crystal & system & functional & Hirshfeld spin population on the hydroxo ligand & Hirshfeld spin population on the tert-butoxo ligand \\
\hline
gaseous WO2(OH)(OtBu)⁺ & doublet, cation of: (tert-butoxo)(hydroxo)dioxotungsten & ωB97X-D3(BJ) & 0.00 & 0.96 \\